Simulation summary

With LAK on r2SCAN geometries, we obtain for 1.4×10²¹ cm⁻³ Zn-doped GaAlAs2 (P-4m2 host, Al-site dopant fraction 12.5%) (ordered alloy, neutral dopants in a periodic supercell, undoped r2SCAN lattice parameters, without SOC) (remark: not checked against measurements) a Fermi level below the valence band edge (undoped host with as many holes in rigid bands) of 0.285 eV and a density of states at the Fermi level (undoped host with as many holes in rigid bands) of 7.7e+21 per eV per cm³.
With r2SCAN meta-GGA, we obtain for the arsenic dangling-bond site (2 Ga + 1 In back bonds) with extra Cl near the interface that Al2O3 forms with the (110) surface of In0.5Ga0.5As (0.6 Å into the In0.5Ga0.5As from interface 1, its upper (110) face against Al2O3) (remark: one site in one model; the defect moves or rebonds away from this site; the site was built around H, so may be tight; a lower structure may be missing; the passivant doesn't stay bonded at the defect; its depth differs with its charge; not checked against measurements) a binding energy (positive if bound) relative to a free Cl atom (charge -1 before and after) of 2.37 eV, a binding energy (positive if bound) relative to a free Cl atom (Fermi level at mid-gap of In0.5Ga0.5As) of 2.39 eV and a binding energy (positive if bound) relative to a free Cl atom (Fermi level at the CBM of In0.5Ga0.5As) of 2.49 eV.
With r2SCAN meta-GGA, we obtain for an isolated 1.31 nm thick (0001) slab of tantalum disilicide (TaSi2) (space group P6222) (thickness of 6 atomic planes) (remark: not checked against measurements) an excess energy over the bulk crystal (0 K) of 0.343 eV/atom and an excess energy per nominal surface area (0 K) of 2.49 J/m².
Calculations on the Sb-Sn pair (Sb_Ge–Sn_Ge) in germanium-I (at the measured lattice, charge +1, atom: Sb with 3 Ge at 2.61 Å and 1 Sn at 2.76 Å, part of the defect) with r2SCAN ΔSCF (remark: such values missed their lab check, which had only other elements; one k-point can split like atoms by about 0.3 eV) yield a core-level Sb 3d binding-energy shift (relative to Sb on Ge's site at charge +1) of -0.10 eV, an initial-state part of the Sb 3d shift (relative to Sb on Ge's site at charge +1) of -0.10 eV and a final-state (screening) part of the Sb 3d shift (relative to Sb on Ge's site at charge +1) of 0.00 eV.
With harmonic transition-state theory on optB88-vdW//rev-vdW-DF2, we obtain for the reaction Ni(dmap)2* → Ni(dmap)* + dmap* on Al/Ni-terminated NiAl(110) precovered with 1.8 dmap per nm² (1.64 nm² cell, dmap: 1-dimethylamino-2-propoxide) (remark: the same calculation in rev-vdW-DF2 missed its lab check on clean surfaces' barriers; the layer rearranges into a higher form than its reference, and a lower one may exist; the search may have missed a lower arrangement of the layer; any barrier to entering the layer is left out; DFT didn't follow the whole path; may be too fast, as any rise to the separated fragments isn't counted) a log10 of the reaction probability per collision from the gas (300 °C, if the layer doesn't block it) of -3.7.
With ωB97X-D3(BJ), we obtain for the gas-phase abstraction MoO2(acac)2 + CH3 → MoO2(CH3C(O)CHC(CH2)O)(acac) + CH4 (acac: acetylacetonate) an activation entropy at 298 K and 1 bar (from separated reactants, doublet path) of -142.9 J/(mol K) and a zero-point contribution to the activation enthalpy (from separated reactants, doublet path) of -1.7 kJ/mol.
With RPBE//rev-vdW-DF2, we obtain for F overlayer of adatoms on Al-terminated Ni2Al3(10-11) (surface cell area 1.21 nm²) (remark: not checked against measurements; the surface itself rearranges) a mean formation energy per adsorbate (6.6 per nm², against F2(g)) of -4.30 eV, a mean formation energy per adsorbate (8.3 per nm², against F2(g)) of -4.30 eV, a mean formation energy per adsorbate (10.8 per nm², against F2(g)) of -4.25 eV, a mean formation energy per adsorbate (12.4 per nm², against F2(g)) of -4.20 eV and a mean formation energy per adsorbate (17.4 per nm², against F2(g)) of -4.06 eV.
Calculations on O vacancy with 2 added H atoms near the amorphous Al2O3/amorphous SiO2 interface (2.6 Å into the a-Al2O3 from interface 1) with HSE06 hybrid DFT (remark: one site in one model; the passivant doesn't stay bonded at the defect; includes a wider rearrangement of the stack; this method missed its lab check) yield a transition level above valence band of amorphous Al2O3 (+2/0) of 3.21 eV.
With optB86b-vdW on r2SCAN geometries, we obtain for a Sb interstitial (Sb_i) in zirconium carbide (ZrC) (space group Fm-3m) (remark: not checked against measurements; it pushes an atom of C off its site) a solution energy (against bulk Sb) of 8.23 eV.
Calculations on a single Pt adatom on Ir(110) with DFT (PBEsol) yield a distance to the nearest Ir atom (at the easiest hop's saddle) of 2.47 Å, a height above the clean surface's outermost atom (at the easiest hop's saddle) of 1.56 Å, a Bader charge (at the easiest hop's saddle) of -0.18 e and a magnitude of its Hirshfeld spin moment (at the easiest hop's saddle) of 0.00 μB.
Calculations on Ge on Zr's site next to N on O's site in monoclinic ZrO2 (space group P21/c) (charge +3, on the O site with 3 Zr at 2.05 to 2.16 Å) with r2SCAN meta-GGA (remark: such values missed their lab check) yield an initial-state O 1s binding-energy shift from the perfect crystal (one atom 1.9 Å from the defect's centre, the lower in value of 2 sorts there) of 2.18 eV, an initial-state O 1s binding-energy shift from the perfect crystal (one atom 1.9 Å from the defect's centre, the higher in value of 2 sorts there) of 2.51 eV, an initial-state O 1s binding-energy shift from the perfect crystal (one atom 2.4 Å from the defect's centre, the lower in value of 2 sorts there) of 0.96 eV, an initial-state O 1s binding-energy shift from the perfect crystal (one atom 2.4 Å from the defect's centre, the higher in value of 2 sorts there) of 1.06 eV, an initial-state O 1s binding-energy shift from the perfect crystal (mean over 2 atoms 2.8 Å from the defect's centre) of 1.07 eV and an initial-state O 1s binding-energy shift from the perfect crystal (one atom 3.1 Å from the defect's centre, the lower in value of 2 sorts there) of 0.59 eV.
With HSE06 hybrid DFT, we obtain for C on Si's site near the interface of nitrided SiO2 on the polar faces of 4H-SiC (3.9 Å into the 4H-SiC from interface 2, the C face, (000-1), of 4H-SiC against nitrided SiO2, at a site bonded to 4 C) (remark: one site in one model; a metastable level; this method missed its lab check) a transition level above valence band of 4H-SiC (-1/-2) of 3.02 eV, a transition level below conduction band of 4H-SiC (-1/-2) of 0.12 eV, a transition level above valence band of amorphous SiO2 (-1/-2) of 5.33 eV and a transition level below conduction band of amorphous SiO2 (-1/-2) of 2.14 eV.
With rev-vdW-DF2, we obtain for TaCl5 on the Al-terminated (110) surface of Al3Ta precovered with 17.2 H/nm² (surface cell area 1.4 nm²) (remark: this method missed its lab check on clean surfaces; the surface itself rearranges; it may split as it lands; the search may have missed a lower arrangement of the layer; may include a further rebuilding of the surface; it binds differently on the clean surface) a change in adsorption energy from the clean surface (positive if weaker) of 0.72 eV.
Calculations on perovskite SrTiO3 with 1 Nd for Sr and 1 Al for Ti in 8 formula units (one quasi-random cell, stress-free, space group P1) with r2SCAN+rVV10 (remark: not checked against measurements; 4f levels left out) yield a share of O in the valence band edge of 0.97 and a share of Ti in the conduction band edge of 0.94.
With HSE06 hybrid DFT, we obtain for the Sr-Li pair (Sr_Hf–Li_i) in monoclinic hafnium oxide (charge 0, spin 1/2, about C1 symmetry, nucleus: Hf with 7 O at 1.96 to 2.26 Å, 2.26 Å from the atom with the most spin) (remark: this charge is never the stable one; the isotropic part lacks core polarization) a principal ¹⁷⁷Hf hyperfine value (smallest in size) of -18.5 MHz, a principal ¹⁷⁷Hf hyperfine value (middle in size) of -19.0 MHz and a principal ¹⁷⁷Hf hyperfine value (largest in size) of -21.4 MHz.
With r2SCAN meta-GGA, we obtain for α-In2Se3-type Ga2SSe2 QL, atomic order S-Ga-Se-Ga-Se (bottom first) (AbBaC-stacked polar form on its own relaxed lattice, the reference polar form having its fourfold metal below) (remark: not checked against measurements) an energy relative to the polar form of 1.63 meV per 5-atom cell.
Calculations on the C-Se pair (C_P–Se_P) in zinc-blende indium phosphide (space group F-43m) (charge state 0) with r2SCAN meta-GGA yield a Bader charge of In (one atom 1.4 Å from the defect's centre) of 0.91 e, a Bader charge of In (mean over 2 atoms 3.0 Å from the defect's centre) of 0.90 e, a Bader charge of In (mean over 2 atoms 3.4 Å from the defect's centre) of 0.85 e, a Bader charge of P (mean over 2 atoms 3.6 Å from the defect's centre) of -0.83 e, a Bader charge of In (one atom 4.1 Å from the defect's centre) of 0.89 e and a Bader charge of In (one atom 4.6 Å from the defect's centre) of 0.85 e.
With RPBE//rev-vdW-DF2, we obtain for the reaction AlH(CH3)2* → Al(CH3)2* + H* on Al-terminated Al3Ti(110) precovered with 10.0 Cl per nm² (1.4 nm² cell) (remark: the layer has a lower arrangement that the search missed; the barrier may be far too high, as the path may not begin at the reactant's lowest pose; the saddle has no imaginary mode on a rigid slab; the surface itself rearranges; may include a further rebuilding of the surface; it binds differently on the clean surface) an energy of the transition state less that on the clean surface, both relative to the gas of 0.25 eV.
With optB88-vdW//rev-vdW-DF2, we obtain for the reaction Ru(chd)(CO)3* → Ru(cyclo[CH2CHCHCHCHCH])(CO)3* + H* on Al-terminated RuAl(100) precovered with 6.2 CH3 per nm² (1.61 nm² cell, chd: 1,3-cyclohexadiene) (remark: the same calculation in rev-vdW-DF2 missed its lab check on clean surfaces' barriers; the barrier may be too high, as the path starts above the reactants' lowest state) an activation barrier from the adsorbed reactant of 2.43 eV and an energy of the transition state relative to the gas-phase reactant of 1.54 eV.
Calculations on a substitutional W atom (W_C) in diamond (carbon) (charge state +2, off-center W, free-carrier scattering neglected, defect concentration 1×10²⁰ cm⁻³) with PBEsol (partly with r2SCAN force constants) + T-matrix and Boltzmann transport (remark: the same calculation in r2SCAN missed its lab check on dopants that give free carriers; from a small supercell, whose images affect the defect strongly) yield a mean phonon-defect scattering rate (4 THz) of 39 ns⁻¹, a mean phonon-defect scattering rate (6 THz) of 1200 ns⁻¹, a mean phonon-defect scattering rate (8 THz) of 150 ns⁻¹, a mean phonon-defect scattering rate (12 THz) of 96 ns⁻¹, a mean phonon-defect scattering rate (16 THz) of 190 ns⁻¹ and a mean phonon-defect scattering rate (24 THz) of 180 ns⁻¹.
Calculations on F on O's site next to Li on Ga's site in beta-Ga2O3 (space group C2/m) (charge +2, spin 3/2, on the Ga site with 4 O at a mean 1.84 Å and the O site with 4 Ga at a mean 2.01 Å, about Cs symmetry, nucleus: F with 1 Li at 1.79 Å and 1 Ga at 2.10 Å, part of the defect, 3.24 Å from the atom with the most spin) with PBEsol on HSE06 geometries (remark: the ground state is unsure; in a test radical the isotropic part was over 25% off the all-electron value) yield an isotropic ¹⁹F hyperfine coupling a of -4.61 MHz and an axial ¹⁹F hyperfine coupling b (A∥ = a + 2b) of 1.71 MHz.
Calculations on the reaction SiH3CH3* → SiH2CH3* + H* on Si-terminated C54-TiSi2(111) precovered with 3.9 (Cp) per nm² (surface cell area 1.82 nm²) with rev-vdW-DF2 (remark: this method missed its lab check on clean surfaces' barriers; the layer has a lower arrangement that the search missed; it binds differently on the clean surface; the clean surface's cell may differ in width; the clean surface's value is doubtful) yield an energy of the transition state less that on the clean surface, both relative to the gas of 0.92 eV.
Calculations on Os on Mg's site in MgO (space group Fm-3m) (charge +1, spin 1/2, about D4h symmetry, nucleus: Os with 6 O at 2.07 to 2.14 Å, part of the defect and with the most spin) with DD-PBE0 on HSE06 geometries (remark: transition-metal guests' couplings missed their lab check; much of the isotropic part may be the PAW potential's error; the PAW potential made test molecules' isotropic parts too large; the orbital term is left out, and may be large; the isotropic part lacks core polarization) yield an isotropic ¹⁸⁹Os hyperfine coupling a of -421 MHz.
Calculations on a F interstitial (F_i) in dimolybdenum carbide (Mo2C) (space group Pbcn) (F2 partial pressure of 1 bar, provided no compound precipitates) with r2SCAN+rVV10 on rescaled r2SCAN geometries (remark: not checked against measurements) yield a log10 of the solubility in F atoms per host atom (100 °C) of -8.1, a log10 of the solubility in F atoms per host atom (400 °C) of -6.3 and a log10 of the solubility in F atoms per host atom (800 °C) of -5.4.